compound; case; functional; remark; result
perovskite BaZrO3 with 1 Sc_Zr and 1 Nb_Zr substitutions in 8 formula units; zero-stress geometry in C2/m, lowest-energy atomic arrangement found, axes chosen so that a_pc ≤ b_pc ≤ c_pc; LDA; not checked against measurements; "cell parameter a 4.124 Å; lattice constant b 4.128 Å; length of lattice vector c 4.128 Å; cell volume per formula unit 70.26 Å³; mean octahedron–anion–octahedron bond angle 171.9 °; maximum deviation from 90° of the angles between lattice vectors 0.1 °"
zinc blende GaN co-doped with 4.17% Ca and 4.17% Sn on the cation sites; stress-free, Ga44Ca2Sn2N48 SQS supercell, one configuration; LDA; not checked against measurements; unit-cell parameter a 4.504 Å
rock-salt CaO supercell with 2 of its 16 Ca atoms replaced by Sr; one quasi-random cell, stress-free, space group Fmmm, pseudocubic axes a ≤ b ≤ c; PBEsol; not checked against measurements; "cell parameter a 4.814 Å; lattice constant b 4.814 Å; length of lattice vector c 4.814 Å; cell volume per formula unit 27.88 Å³; maximum deviation from 90° of the angles between lattice vectors 0.1 °"
a (110) superlattice of perovskite BaTiO3 and BaSnO3; 1 and 1 cation planes in turn, stress-free, space group P4mm, pseudocubic axes a ≤ b; r2SCAN+rVV10; not checked against measurements; "cell parameter a 4.038 Å; lattice constant b 4.038 Å; length of lattice vector c 4.121 Å; cell volume per formula unit 67.18 Å³; mean octahedron–anion–octahedron bond angle 176.3 °"
polar orthorhombic (Pca21) Hf0.5Zr0.5O2 with C on 1.56% of the anion sites and compensating vacancies on 1.56% of the O sites; stress-free, one quasi-random Hf16Zr16CO62 cell; HSE06; not checked against measurements; "unit-cell parameter a 5.236 Å; b 5.064 Å; unit-cell dimension along the c axis 5.091 Å"
zirconium-doped wurtzite ZnO (4.17% of the cation sites) with 4.17% compensating cation vacancies; stress-free, Zn44Zr2O48 SQS supercell, one configuration; LDA; not checked against measurements; "unit-cell parameter a 3.208 Å; unit-cell dimension along the c axis 5.098 Å"
GaN:Be,Ge (16.7 and 16.7 cat%, respectively), layered hexagonal structure with the layers fixed flat; stress-free, Ga32Be8Ge8N48 SQS supercell, one configuration; r²SCAN; not checked against measurements; "unit-cell parameter a 3.203 Å; unit-cell dimension along the c axis 4.846 Å"
zinc blende AlN co-doped with 4.17% Li and 8.33% Si on the cation sites; stress-free, Al42Si4Li2N48 SQS supercell, one configuration; r²SCAN; not checked against measurements; unit-cell parameter a 4.359 Å
HfO2 (polar orthorhombic, No. 29) doped with Y and P on 3.12% and 3.12% of the cation sites respectively; stress-free, Hf30YPO64 SQS supercell, one configuration; LDA; not checked against measurements; "unit-cell parameter a 5.193 Å; b 4.984 Å; unit-cell dimension along the c axis 5.018 Å"
layered hexagonal (held flat) GaN with Li on 2.08% of the cation sites and Si on 4.17% of the cation sites; stress-free, one quasi-random Ga45Si2LiN48 cell; PBEsol; not checked against measurements; "unit-cell parameter a 3.298 Å; unit-cell dimension along the c axis 4.692 Å"
wurtzite ZnS with Ca on 4.17% of the cation sites; stress-free, one quasi-random Zn46Ca2S48 cell; PBEsol; not checked against measurements; "unit-cell parameter a 3.810 Å; unit-cell dimension along the c axis 6.236 Å"
CaTiO3 perovskite (2 Nd_Ca + 1 Ca vacancy per 8 f.u.); lowest-energy arrangement found, fully relaxed cell, space group Pmm2, pseudocubic a ≤ b ≤ c; PBEsol; not checked against measurements; "cell parameter a 3.799 Å; lattice constant b 3.810 Å; length of lattice vector c 3.865 Å; cell volume per formula unit 55.95 Å³"